Calculated properties

At the HSE12s level, Ag2Pd6B (Fm-3m) shows a theoretical energy band gap of 0.00 eV.
At the DFT-LDA level, the (11-20) surface plane of Au3Pt (P-6m2) (film 7.0 angstroms in thickness) (remark: doubtful) shows a density of states N(E) averaged over approximately E_F ± 0.2 eV of 0.531 states/eV per atom.
According to r2SCAN meta-GGA, Mo8NiCr7B8 (Cm) has a density of states N(E) averaged over approximately E_F ± 0.4 eV of 0.674 states/eV per atom and an E_mix (ref. CrMoB and NiMoB, both P4/nbm) of 7.763 meV atom⁻¹.
According to HSE06 hybrid DFT, the (0001) surface plane of Mo3Ta2 (R-3m) (film 18.5 angstroms in thickness) has a workfunction of 3.71 eV.